{"compound": "Ti3Br5Cl", "space_group": "Cm", "method": "HSE06+D3", "mean distance from Cl to its 3 nearest neighbours [Å]": 2.450, "mean distance from Br to its 3 nearest neighbours [Å]": 2.582}
{"compound": "UCsO3Cl", "space_group": "P21/m", "method": "r²SCAN", "mean distance from Cl to its 3 nearest neighbours [Å]": 2.984}